First-principles data

Formula; Space group; Functional; Result
Mn2Au; I4/mmm; r²SCAN; bulk elastic modulus 112 GPa
BeW6O12; R3; GGA-PBEsol; E_form -2.03 eV atom⁻¹